First-principles data

Calculations on a substitutional molybdenum impurity at the lanthanum site (MoLa) in hexagonal lanthanum sesquioxide (P-3m1) with r²SCAN with HSE06 band edges (remark: less sure for a partly filled d or f shell; r2SCAN misplaces the host's 4f levels; the host's gap may be too narrow) yield a charge-state transition level (3+/2+) referenced to the VBM of 2.55 eV, a charge-state transition level (3+/2+) under the CBM of 2.73 eV, a charge-state transition level (2+/1+) referenced to the VBM of 3.16 eV, a charge-state transition level (2+/1+) under the CBM of 2.13 eV, a charge-state transition level (1+/1-) referenced to the VBM of 3.79 eV and a charge-state transition level (1+/1-) under the CBM of 1.50 eV.
Calculations on a gold interstitial (Au_i) in bixbyite diindium trioxide (Ia-3) with HSE06 + a hydrogenic model with r²SCAN's band mass (remark: a lower state may be missing; spin-orbit coupling matters here, and is left out; less sure for a partly filled d or f shell; the host's gap may be too narrow; this method missed its lab check) yield a charge-state transition level (1+/0) referenced to the VBM of 2.58 eV and a charge-state transition level (1+/0) under the CBM of 0.03 eV.
Calculations on a substitutional tungsten impurity at the zirconium site (WZr) in hafnium zirconate (P21) (an ordered alloy) with r²SCAN with HSE06 band edges (remark: spin-orbit coupling matters here, and is left out; less sure for a partly filled d or f shell; the host's gap may be too narrow) yield a charge-state transition level (2-/3-) referenced to the VBM of 4.86 eV and a charge-state transition level (2-/3-) under the CBM of 0.85 eV.
With HSE06, we obtain for a substitutional sulfur impurity at the oxygen site (SO) in B-ditantalum pentoxide (on the 4e site with 2 Ta neighbours at a mean 1.91 Å) (remark: the host's gap is unsure) a charge-state transition level (0/1-) referenced to the VBM of 4.60 eV and a charge-state transition level (0/1-) under the CBM of 0.16 eV.
With r²SCAN+rVV10, we obtain for two adjacent Se vacancies across the layer in suspended single-layer 1T-PtSe2 (remark: such values missed their lab check) a charge-state transition level (1+/0) referenced to the VBM of 0.20 eV, a charge-state transition level (1+/0) under the CBM of 1.37 eV, a charge-state transition energy E(+1/0) on the absolute vacuum scale of -5.75 eV, a charge-state transition level (0/1-) referenced to the VBM of 1.27 eV, a charge-state transition level (0/1-) under the CBM of 0.30 eV and a charge-state transition energy E(0/-1) on the absolute vacuum scale of -4.68 eV.
Calculations on a ruthenium interstitial (Ru_i) in ferroelectric orthorhombic hafnium(IV) oxide with r²SCAN with HSE06 band edges (remark: a lower state may be missing; less sure for a partly filled d or f shell; an unsure finite-size correction; the host's gap may be too narrow) yield a charge-state transition level (4+/3+) referenced to the VBM of 0.97 eV and a charge-state transition level (4+/3+) under the CBM of 5.12 eV.
Calculations on a titanium interstitial (Ti_i) in YAG (yttrium aluminium garnet) with DD-RSH-CAM (remark: a lower state may be missing; less sure for a partly filled d or f shell; a charge may not be stable; the carriers may be the host's own; the host's gap may be too wide; this method missed its lab check) yield a charge-state transition level (0/1-) referenced to the VBM of 7.43 eV, a charge-state transition level (0/1-) under the CBM of 0.66 eV, a charge-state transition level (1-/2-) referenced to the VBM of 7.49 eV and a charge-state transition level (1-/2-) under the CBM of 0.59 eV.
With r²SCAN with HSE06 band edges, we obtain for a substitutional hafnium impurity at the silicon site (HfSi) in alpha-quartz silicon(IV) oxide (P3221) (remark: spin-orbit coupling matters here, and is left out; less sure for a partly filled d or f shell; the carriers may be the host's own; the host's gap may be too narrow) a charge-state transition level (0/2-) referenced to the VBM of 7.15 eV and a charge-state transition level (0/2-) under the CBM of 0.64 eV.
Calculations on a substitutional chromium impurity at the molybdenum site (CrMo) in 2H-molybdenum(IV) selenide (P63/mmc) with r²SCAN+rVV10 with HSE06 band edges (remark: a lower state may be missing; less sure for a partly filled d or f shell; this method missed its lab check) yield a charge-state transition level (0/1-) referenced to the VBM of 0.94 eV and a charge-state transition level (0/1-) under the CBM of 0.45 eV.
With DD-r²SCAN, we obtain for interstitial Pt in beta-Si3N4 (P63/m) (net spin 0 μB at charge 0 and 1 μB at charge -1) (remark: one charge is never the lowest (negative U)) a charge-state transition level (0/1-) referenced to the VBM of 4.81 eV and a charge-state transition level (0/1-) under the CBM of 2.14 eV.
Calculations on substitutional iron (FeC) in diamond (carbon) with r²SCAN with HSE06 band edges (remark: less sure for a partly filled d or f shell; the host's gap may be too narrow; this method missed its lab check) yield a charge-state transition level (1+/0) referenced to the VBM of 0.49 eV, a charge-state transition level (1+/0) under the CBM of 4.80 eV, a charge-state transition level (0/1-) referenced to the VBM of 4.20 eV and a charge-state transition level (0/1-) under the CBM of 1.10 eV.
With HSE06, we obtain for Hf on W's site in 2H-WSe2 (P63/mmc) (remark: spin-orbit coupling matters here, and is left out; less sure for a partly filled d or f shell; a lower state may be missing) a charge-state transition level (0/1-) referenced to the VBM of 0.25 eV and a charge-state transition level (0/1-) under the CBM of 1.27 eV.
Calculations on an adsorbed gold atom on a freestanding β-Sb monolayer with r²SCAN+rVV10+SOC (remark: such values missed their lab check) yield a charge-state transition level (1+/0) referenced to the VBM of -0.26 eV, a charge-state transition level (1+/0) under the CBM of 1.49 eV, a charge-state transition energy E(+1/0) on the absolute vacuum scale of -5.06 eV, a charge-state transition level (0/1-) referenced to the VBM of 0.73 eV, a charge-state transition level (0/1-) under the CBM of 0.50 eV and a charge-state transition energy E(0/-1) on the absolute vacuum scale of -4.07 eV.
Calculations on an extra Al atom in amorphous Zn2SiO4 (mean over cells' lowest sites) with r²SCAN+rVV10 on r²SCAN geometries (remark: not checked against measurements; a learned potential made the glass; charge or spin leaves the guest in some cells; a charge between them is left out, as it didn't stay on the guest) yield a charge-state transition level (3+/1+) referenced to the VBM of 2.10 eV.
With HSE06, we obtain for one N atom replacing one O atom in amorphous In-Ga-Zn oxide (In:Ga:Zn atomic ratio 2:3:1) (at an O site originally bonded to Ga at 1.83 Å, In at 2.01 Å, In at 2.33 Å) (remark: a learned potential made the glass; not checked against measurements, and a related check on crystals missed; one site in one model) a charge-state transition level (1+/1-) referenced to the VBM of 1.69 eV.
Calculations on Sb on Mo's site in free-standing monolayer 2H-MoTe2 with rev-vdW-DF2 (remark: its spin or shape changed in this method; such values missed their lab check) yield a charge-state transition level (1-/2-) referenced to the VBM of 1.49 eV, a charge-state transition level (1-/2-) under the CBM of -0.38 eV and a charge-state transition energy E(-1/-2) on the absolute vacuum scale of -3.59 eV.
Calculations on interstitial O in amorphous In-Ga-Zn oxide (In:Ga:Zn = 3:2:1) (at a site where it rests at charge 0 as a peroxide ion, with O bonded to Ga at 1.93 Å, In at 2.28 Å, and O bonded to In at 2.25 Å) with HSE06 (remark: a learned potential made the glass; not checked against measurements, and a related check on crystals missed; one site in one model; includes a lasting rearrangement of the glass) yield a charge-state transition level (0/2-) referenced to the VBM of 1.76 eV.
With dielectric-dependent range-separated hybrid r²SCAN, we obtain for an adatom of Ni on free-standing monolayer 1T-HfS2 (remark: such values missed their lab check) a charge-state transition level (2+/1+) referenced to the VBM of 0.60 eV, a charge-state transition level (2+/1+) under the CBM of 2.46 eV, a charge-state transition energy E(+2/+1) on the absolute vacuum scale of -6.90 eV, a charge-state transition level (1+/0) referenced to the VBM of 1.48 eV, a charge-state transition level (1+/0) under the CBM of 1.58 eV and a charge-state transition energy E(+1/0) on the absolute vacuum scale of -6.02 eV.
Calculations on a substitutional chromium impurity at the gallium site (CrGa) in GaAl7N8 (Cm) (an ordered alloy) with r²SCAN with HSE06 band edges (remark: less sure for a partly filled d or f shell; the host's gap may be too narrow; this method missed its lab check) yield a charge-state transition level (2+/1+) referenced to the VBM of 0.55 eV, a charge-state transition level (2+/1+) under the CBM of 4.68 eV, a charge-state transition level (1+/0) referenced to the VBM of 2.83 eV, a charge-state transition level (1+/0) under the CBM of 2.40 eV, a charge-state transition level (0/1-) referenced to the VBM of 3.86 eV and a charge-state transition level (0/1-) under the CBM of 1.37 eV.
With DD-RSH-CAM, we obtain for a hydrogen interstitial (H_i) in magnesium aluminium oxide spinel (Fd-3m) (remark: a lower state may be missing; the host's gap may be too wide; this method missed its lab check) a charge-state transition level (1+/1-) referenced to the VBM of 6.56 eV and a charge-state transition level (1+/1-) under the CBM of 2.68 eV.
With DD-r²SCAN, we obtain for a gallium–oxygen divacancy (VGa–VO) in indium gallium zinc oxide (P2/m) (with its cations ordered, on the O site with 2 Ga + 2 Zn neighbours at a mean 1.99 Å, net spin 2 μB at charge +1 and 1 μB at charge 0) (remark: one charge is never the lowest (negative U)) a charge-state transition level (1+/0) referenced to the VBM of 1.53 eV and a charge-state transition level (1+/0) under the CBM of 2.56 eV.
With HSE06, we obtain for the carbon–fluorine complex (C_i–F_i) in elemental silicon (in its lowest form at each charge) a charge-state transition level (0/1-) referenced to the VBM of 0.72 eV, a pressure dependence of the (0/-1) level above E_V, d(E_T − E_V)/dP of -11 meV/GPa and a pressure dependence of the (0/-1) level depth below E_C, d(E_C − E_T)/dP of -6 meV/GPa.
With rev-vdW-DF2, we obtain for substitutional Sn on the S site in a freestanding puckered SnS monolayer (remark: the same atoms are lower as another defect; an unsure charge correction; such values missed their lab check) a charge-state transition level (2+/1+) referenced to the VBM of 0.30 eV, a charge-state transition level (2+/1+) under the CBM of 1.21 eV and a charge-state transition energy E(+2/+1) on the absolute vacuum scale of -4.49 eV.
With r²SCAN+rVV10, we obtain for F_S defect in a free-standing 1T-ZrS2 monolayer (remark: a shallow level, mostly set by the cell's size; depends on the cell's size; such values missed their lab check) a charge-state transition level (1+/0) referenced to the VBM of 1.36 eV, a charge-state transition level (1+/0) under the CBM of 0.18 eV and a charge-state transition energy E(+1/0) on the absolute vacuum scale of -5.44 eV.